* bixbyite In2O3 [Ia-3], As on O's site, net spin 1 μB at charge +4 and 0 μB at charge +3: r2SCAN meta-GGA (remark: it has rearranged away from the named sites; one charge is never the lowest (negative U); the host also self-traps holes; such barriers missed their lab check, and real ones can be far lower) Eb,p (classical, CC diagram, q = +3 before capture) 0.00 eV, Marcus-theory energy barrier to hole capture, initial charge +3 0.00 eV